Computed values

Task: estimate the RPBE on r2SCAN geometries result for dissolved Sc in CoSi2 (Fm-3m) (rich limits set by the pure elements or spontaneous vacancies, ignoring other compounds) (remark: the same calculation in r2SCAN missed its lab check; this route is in doubt).
Answer: Co-rich equilibrium activation enthalpy of diffusion via V_Co, with its most stable site as the zero of energy 5.69 eV and equilibrium activation energy for diffusion by the Co vacancy mechanism, relative to its most stable site (Si-rich limit) 2.60 eV